## Ba6IrPt2 (R-3, no. 148), Cu on the Ir site, 1 out of 4
DFT (PBEsol) results
density of states N(E) averaged over approximately E_F ± 0.4 eV: 0.667 states/eV per atom

## LaY2Cu2Al7 (C2/m), neutral La-on-Al antisite (6-fold site), 36-atom cell
DFT (r2SCAN) results
density of states N(E) averaged over approximately E_F ± 0.4 eV: 0.413 states/eV per atom

## FeNi5Pt8In2 (Fmmm, no. 69)
r²SCAN+rVV10 results
density of states N(E) averaged over approximately E_F ± 0.4 eV: 0.671 states/eV per atom
electron spin polarization in an energy window around E_F: -51.63 %
max. atomic spin moment m_s: 3.482 μB

## Cu3AsS4 (P-43m), N substituting for S, 1 in 16
DFT (r2SCAN) results
density of states N(E) averaged over approximately E_F ± 0.4 eV: 0.412 states/eV per atom

## TaSi2 (tantalum disilicide) (P3212, no. 153), Ir on the Ta site, 1 out of 9
DFT (PBEsol) results
density of states N(E) averaged over approximately E_F ± 0.4 eV: 0.279 states/eV per atom

## Sr2PdCuAs2 (P-6m2, no. 187), neutral Cu antisite on the Pd site, simulation box of 24 atoms
WC results
density of states N(E) averaged over approximately E_F ± 0.4 eV: 0.200 states/eV per atom

## Nb2Mn3Al (P63/mmc, no. 194), Hf on the Nb site, 1 out of 12
hybrid DFT (HSE06) results
density of states N(E) averaged over approximately E_F ± 0.4 eV: 0.549 states/eV per atom
electron spin polarization in an energy window around E_F: 7.04 %
net spin magnetisation per cell: 51.1 μB
max. atomic spin moment m_s: 3.938 μB

## PtPd2Al (Fmmm, no. 69), neutral Al antisite on the Pd site (12-fold site), simulation box of 32 atoms
r²SCAN+rVV10 results
density of states N(E) averaged over approximately E_F ± 0.4 eV: 0.431 states/eV per atom

## Sc6In2N (Fm-3m, no. 225), neutral In vacancy, simulation box of 36 atoms
DFT (PBEsol) results
density of states N(E) averaged over approximately E_F ± 0.4 eV: 0.929 states/eV per atom

## TiPd14Sn (P4/mmm, no. 123), neutral Ti antisite on the Pd site (site 3 of 5), simulation box of 32 atoms
DFT (r2SCAN) results
density of states N(E) averaged over approximately E_F ± 0.4 eV: 0.801 states/eV per atom

## In3SbTe2 (IST) (P-3m1, no. 164), P on the Te site, 1 out of 8
DFT (r2SCAN) results
density of states N(E) averaged over approximately E_F ± 0.4 eV: 0.300 states/eV per atom

## SrCa3MgIn3 (R3m, no. 160)
DFT (r2SCAN) results
density of states N(E) averaged over approximately E_F ± 0.4 eV: 0.495 states/eV per atom
Voigt–Reuss–Hill shear modulus: 20.97 GPa
Young's modulus (Voigt–Reuss–Hill average): 52.01 GPa
ΔE_mix vs. R-3m Sr4MgIn3 and R-3m Ca4MgIn3: 5.382 meV per atom
Poisson's ratio (Hill): 0.240
longitudinal sound velocity v_l (polycrystalline): 3.921 km s⁻¹

## Ti3Cr3CN5 (P3m1, no. 156), neutral Cr vacancy (site 3 of 3), simulation box of 48 atoms
DFT (r2SCAN) results
remark: not the ground state
density of states N(E) averaged over approximately E_F ± 0.4 eV: 0.417 states/eV per atom
electron spin polarization in an energy window around E_F: 44.03 %
net spin magnetisation per cell: 28.43 μB
max. atomic spin moment m_s: 2.559 μB

## Sr3Pt (P312), Ag substituting for Pt, 1 in 6
optB88-vdW results
density of states N(E) averaged over approximately E_F ± 0.4 eV: 0.512 states/eV per atom

## Co5Ni3Si4 (Pm, no. 6)
DFT (LDA) results
density of states N(E) averaged over approximately E_F ± 0.4 eV: 0.844 states/eV per atom

## NbNiSi (P4/nmm, no. 129), Ge on the Si site, 1 out of 8
r²SCAN+rVV10 results
density of states N(E) averaged over approximately E_F ± 0.4 eV: 0.663 states/eV per atom

## CrAu2 (I4/mmm, no. 139)
r²SCAN+rVV10 results
density of states N(E) averaged over approximately E_F ± 0.4 eV: 0.495 states/eV per atom
max. atomic spin moment m_s: 3.784 μB

## Ti3S4Se2 (P3m1, no. 156), Te on the Se site (site 2 of 2), 1 out of 8
rVV10 results
density of states N(E) averaged over approximately E_F ± 0.4 eV: 0.339 states/eV per atom

## Ta3V2CN4 (P-6m2, no. 187), Ti on the Ta site (site 1 of 2), 1 out of 12
hybrid DFT (HSE06) results
density of states N(E) averaged over approximately E_F ± 0.4 eV: 0.334 states/eV per atom

## La6Ga2NO (Fm-3m, no. 225)
r²SCAN+D3(BJ)-ATM results
density of states N(E) averaged over approximately E_F ± 0.4 eV: 0.535 states/eV per atom

## Y8Si3Te3Se (R-3m, no. 166), neutral Se antisite on the Si site, simulation box of 30 atoms
DFT (r2SCAN) results
density of states N(E) averaged over approximately E_F ± 0.4 eV: 0.390 states/eV per atom

## Nb5Se2 (I4/mmm, no. 139), Sb on the Nb site (8-fold site), 1 out of 25
GFN1-xTB (tight binding) results
density of states N(E) averaged over approximately E_F ± 0.4 eV: 1.647 states/eV per atom

## ThCr2Si2-type BaRu2As2 (I4/mmm, no. 139), neutral Ru antisite on the As site, simulation box of 25 atoms
DFT (PBEsol) results
density of states N(E) averaged over approximately E_F ± 0.4 eV: 0.715 states/eV per atom

## TiCoNiAl (F-43m, no. 216)
DFT (r2SCAN) results
remark: doubtful: a missing or small moment may come from starting with too little spin, or none
density of states N(E) averaged over approximately E_F ± 0.4 eV: 0.855 states/eV per atom

## HfPd2In (P4/mmm, no. 123), Ag on the In site, with 25% silver and +1.6% equibiaxial strain parallel to (001) in the ordered crystal's frame
DFT (r2SCAN) results
density of states N(E) averaged over approximately E_F ± 0.4 eV: 0.526 states/eV per atom

## TiW2NbSe8 (P-6m2, no. 187), In on the W site, 25% In-doped
optPBE-vdW results
density of states N(E) averaged over approximately E_F ± 0.4 eV: 0.435 states/eV per atom

## Ti3Mo3Al2 (R32, no. 155)
vdW-DF3-opt2 results
density of states N(E) averaged over approximately E_F ± 0.4 eV: 1.107 states/eV per atom

## Sr5Pb3F (Fmmm, no. 69)
HSE12s results
density of states N(E) averaged over approximately E_F ± 0.4 eV: 0.509 states/eV per atom

## TaNi6In (P4/mmm)
DFT (r2SCAN) results
remark: doubtful: the average over energy may be far from the value at the Fermi level itself, and can even change the other way
density of states N(E) averaged over approximately E_F ± 0.4 eV: 0.440 states/eV per atom

## WRh3 (P63/mmc, no. 194), Co on the Rh site, 1 out of 18
DFT (PBEsol) results
density of states N(E) averaged over approximately E_F ± 0.4 eV: 0.713 states/eV per atom
electron spin polarization in an energy window around E_F: 0.01 %

## Si4CGe3 (Pmm2), Bi substituting for Si (site 8 of 8), 6.25% Bi
r²SCAN+SOC results
density of states N(E) averaged over approximately E_F ± 0.4 eV: 0.092 states/eV per atom

## CdSe (cadmium selenide) (Fm-3m, no. 225), Nb on the Cd site, 1 out of 16
DFT (PBEsol) results
density of states N(E) averaged over approximately E_F ± 0.4 eV: 0.281 states/eV per atom